According to r2SCAN ΔSCF on r2SCAN+rVV10 geometries, a surface Ti atom (bonded to 5 N, and to 2 C of the adsorbate; 0.4 Å above the adsorbate-free surface's top heavy atom) beside intact adsorbed 3-hexyne on bare TiN(100) (coverage 0.86 per nm²) (remark: its lab check passed, but had no case like this; its calibration, in a metal, may not carry over; a bond of the surface opens) has a core-level Ti 2p3/2 binding energy (from the Fermi level, calibrated to one measured line) of 454.79 eV.
At the RPBE ΔSCF on r2SCAN+rVV10 geometries level, a surface Ti atom (bonded to H and 8 Si, and to B of the adsorbate; level with the adsorbate-free surface's top heavy atom) beside reacted B2H6 (rearranged) on bare (001) surface of C54-TiSi2 (0.64 nm⁻² coverage) (remark: its lab check passed, but had no case like this; the thin slab distorts; the surface is metastable, as it has a lower form; its calibration, in a metal, may not carry over; other products may be lower) shows a core-level Ti 2p3/2 binding energy (from the Fermi level, calibrated to one measured line) of 453.94 eV.